{"formula": "ordinary silicon-silicon bond near the boundary between nitridated SiO₂ and the Si(001) surface", "case": "1.2 Å into the Si from interface 1, total charge 0, reaction: Si-Si + H2 → Si-H + H-Si", "xc": "r2SCAN+rVV10", "remark": "one path at one site in one model; not checked against measurements", "energy of the initial state relative to the neutral site alone and H2 in the gas [eV]": -0.07, "energy of the transition state relative to the neutral site alone and H2 in the gas [eV]": 2.09, "energy of the final state relative to the neutral site alone and H2 in the gas [eV]": 0.93}
{"formula": "4H-SiC", "sg": "P63mc", "case": "O on C's site, 4H polytype, hexagonal (h) C site, neutral, O relaxed off the site", "xc": "HSE06 (partly with r2SCAN force constants) + T-matrix", "remark": "not checked against measurements; from a small supercell, whose images affect the defect strongly", "resonant phonon-scattering frequency [THz]": 4.1}
{"formula": "bare, unpassivated NiSi(010) (space group No. 62, Pnma setting, b shortest)", "case": "C atom (bonded to H and 2 C, and to Si of the surface) of intact adsorbed pyridine, coverage 0.89 per nm²", "xc": "PBEsol ΔSCF on r2SCAN+rVV10 geometries", "remark": "not checked against measurements; the thin slab distorts; the surface is metastable, as it has a lower form", "core-level C 1s binding-energy shift (relative to C bonded to H and 2 C in gaseous pyridine, 1.39 and 1.39 Å from its heavy neighbours, after adding the adsorbate-free surface's work function) [eV]": -1.25}
{"formula": "CuAu-I ordered GaInAs₂", "sg": "P4̄m2, tetragonal", "case": "V_Ga-Hᵢ associate, In and Ga in alternate (001) planes (the real alloy is mostly random), charge -2, atom: Ga with 4 As at 2.42 to 2.52 Å, 4.1 Å from the defect", "xc": "r²SCAN", "Bader charge of Ga (ground state) [e]": 0.64, "change in the Bader charge of Ga (from the perfect crystal) [e]": -0.04}